Formula & Symmetry & Method & Bulk modulus B [GPa] \\
\hline
orthorhombic Ir2Si & Pnma, #62 & PBEsol & 309 \\
rhombohedral GST-427 & - & r2SCAN+rVV10 & 40 \\
rhombohedral Y2SeS & R3m, #160 & r2SCAN & 87 \\
tetragonal Zr4Si3Sb5 & P-42m, #111 & r2SCAN & 106 \\
tetragonal Ga3AlP4 & I-42m, #121 & r2SCAN & 88 \\
rhombohedral CuTaO3 & R-3c, #167 & r2SCAN & 236 \\
Sr7PbMn4Sb4O24 & I-4 & r2SCAN & 151 \\
rhombohedral Zn2ScSbO6 & R3, #146 & r2SCAN & 167 \\